Calculated properties

Formula	Case	Method	Remark	Result
monoclinic HfO2	F–Zr defect pair (F_O–Zr_Hf), charge state -1, at the O site coordinated by 3 Hf at 2.04–2.14 Å	DFT-r2SCAN	such values missed their lab check, which had only other elements; the frozen core may make Hf's shifts 10 to 20% too large	initial-state Hf 4f binding-energy shift from the perfect crystal (one atom 2.7 Å from the defect's centre) 0.04 eV; initial-state Hf 4f binding-energy shift from the perfect crystal (one atom 3.2 Å from the defect's centre) 0.22 eV; initial-state Hf 4f binding-energy shift from the perfect crystal (one atom 3.7 Å from the defect's centre) -0.34 eV; initial-state Hf 4f binding-energy shift from the perfect crystal (one atom 3.8 Å from the defect's centre) -0.45 eV; initial-state Hf 4f binding-energy shift from the perfect crystal (one atom 4.0 Å from the defect's centre) -0.58 eV; initial-state Hf 4f binding-energy shift from the perfect crystal (one atom 4.2 Å from the defect's centre) -0.80 eV
hydroxylated α-cristobalite SiO2(101) (single silanols, 4.9 OH/nm²)	reaction O-Al(NMe2)2* + H2O → O-Al(NMe2)(OH)* + HNMe2 (co-reactant's ligand exchange; following O-H* + Al(NMe2)3 → O-Al(NMe2)2* + HNMe2; the grafted Al is bonded to one O and one OH of the surface), computational cell spanning 1.63 nm^2	HSE06-D3(BJ)//r2SCAN+rVV10	not checked against measurements; other bonds change too	reaction energy (from the separated reactants to the separated products) -2.22 eV